{"compound": "SiO₂(101) (α-cristobalite, 4.9 single silanols/nm²)", "system": "band of the O-H stretch of hydrogen-bonded OH bonded to Ge (the lower in wavenumber of 2 such; one mode per cell) at the reacting site after the step Ge-O-H* + Hf(NMe2)4 → Ge-O-Hf(NMe2)3* + HNMe2 (earlier: GeCl4 binds at O-H and loses Cl as HCl, then H2O replaces the grafted group's Cl with OH, releasing HCl (three times)), 1.6 nm² cell", "method": "DFT (PBEsol)", "remark": "the product may have lower forms", "mean length of the stretching bonds [Å]": 1.033}
{"compound": "HfO₂(001) (monoclinic, hydroxylated, 7.6 bridging OH/nm²)", "system": "band of the antisymmetric Hf-O stretch of O bonded to three Hf (mixed with the skeletal bend at Hf bonded to Cl and four O; Hf-O stretch of O bonded to two Hf; the 2nd highest in wavenumber of 3 such; one mode per cell) at the reacting site after the step O-H* + (O)2HfCl2* → (O)3HfCl* + HCl (earlier: HfCl4 binds at O-H and loses Cl as HCl, then the grafted group loses Cl as HCl to another O-H; one surface proton had also moved), 1.1 nm² cell", "method": "DFT (PBEsol)", "remark": "the product may have lower forms", "mean length of the stretching bonds [Å]": 2.090}
{"compound": "bare Ru(0001)", "system": "band of the C-H stretch of CH3 bonded to N (the 2nd highest in wavenumber of 7 such; 2 modes per cell) at the reacting site after the step Ta(NMe2)5 → Ta(NMe2)4* + NMe2*, 1.0 nm² cell", "method": "rev-vdW-DF2", "remark": "the product may have lower forms", "mean length of the stretching bonds [Å]": 1.097}
{"compound": "bare Ir(111)", "system": "band of the antisymmetric Si-C stretch of CH3 bonded to Si (mixed with the rock of CH3 bonded to Si; 2 modes per cell) at the reacting site before the step Cl* + SiMe3* → SiMe3Cl (earlier: SiMe3Cl dissociates at its bond to Cl), 1.0 nm² cell", "method": "DFT (PBEsol)", "mean length of the stretching bonds [Å]": 1.883}
{"compound": "(0001) surface of β-Si₃N₄ bearing 6.0 NH₂ and 6.0 NH per square nanometer", "system": "band of the N-H stretch of NH bonded to two Si (one mode per cell) at the reacting site after the step N-H* + Hf(OMe)4 → N-Hf(OMe)3* + MeOH, 1.5 nm² cell", "method": "DFT (PBEsol)", "remark": "the product may have lower forms", "mean length of the stretching bonds [Å]": 1.026}
{"compound": "otherwise H-terminated Si(110)", "system": "band of the Si-H stretch of SiH bonded to three Si (4 modes per cell) beside the reacting site before the step SnCl4(g) → SnCl3* + Cl* (at two bonded surface atoms (bare Si and bare Si)), 1.3 nm² cell", "method": "DFT (PBEsol)", "mean length of the stretching bonds [Å]": 1.509}
{"compound": "H–Ge(100)(2×1) with one Ge–H bond per dimer atom", "system": "band of the C-H stretch of CH3 bonded to N (the higher in wavenumber of 2 such; one mode per cell) at the reacting site after the step Ge-H* + Hf(NEtMe)4 → Ge-NEtMe* + HfH(NEtMe)3, 1.3 nm² cell", "method": "r²SCAN+rVV10", "remark": "the product may have lower forms", "mean length of the stretching bonds [Å]": 1.095, "Cartesian force constant between the bond's two atoms (along the bond) [eV/Å²]": 28.9}
{"compound": "amorphous InGaZnO4 with 6.9 OH per nm²", "system": "band of the Ga-O stretch of OH bonded to Ga (one mode per cell) at the reacting site after the step O-H* + O-ZnEt* → (O)2Zn* + C2H6 (earlier: ZnEt2 binds at O-H and loses Et as C2H6), 1.2 nm² cell", "method": "r²SCAN+rVV10", "remark": "one small patch, and a learned potential made the glass; the product may have lower forms", "mean length of the stretching bonds [Å]": 1.823, "Cartesian force constant between the bond's two atoms (along the bond) [eV/Å²]": 16.5, "share of the named motion in the band [%]": 74}
{"compound": "bare Ag(111)", "system": "band of the symmetric C-H stretch of CH3 bonded to Si (3 modes per cell) at the reacting site after the step SiMe3(NMe2) → SiMe3* + NMe2*, 1.2 nm² cell", "method": "rev-vdW-DF2", "remark": "the product may have lower forms", "mean length of the stretching bonds [Å]": 1.105}
{"compound": "GaAs(110), with one OH on each top Ga and one H on each top As", "system": "band of the O-H stretch of OH bonded to Ga (the lower in wavenumber of 2 such; one mode per cell) at the reacting site after the step O-H* + SiMe3(NMe2) → O-SiMe3* + HNMe2, 1.4 nm² cell", "method": "DFT (PBEsol)", "remark": "the product may have lower forms", "mean length of the stretching bonds [Å]": 0.985}